Simulation summary

With r²SCAN+rVV10, we obtain for 4H-SiC(0001), with one H on each top Si atom, after adsorbing 12.2 H per nm² (0.98 nm² cell) (remark: a rebuilt layer, which a real surface needn't reach; from a provisional projection; on the hexagonally stacked one of this polytype's two terraces) a mean ICOHP of the intact back bonds to C before the modification (lifted surface Si bonded to 1 H of the added atoms) of -7.02 eV and a mean ICOHP of the intact back bonds to C after the modification (lifted surface Si bonded to 1 H of the added atoms) of -6.79 eV.
Calculations on the clean C(100)-(2×1) surface of diamond, with symmetric dimers, after uptake of 7.9 H atoms/nm² (A = 1.01 nm² per surface cell) with r²SCAN+rVV10 (remark: from a provisional projection; r2SCAN+rVV10's magnetism here may be an artefact) yield a mean ICOHP of the intact back bonds to C before the modification (surface C bonded to 1 H of the added atoms) of -12.84 eV and a mean ICOHP of the intact back bonds to C after the modification (surface C bonded to 1 H of the added atoms) of -10.17 eV.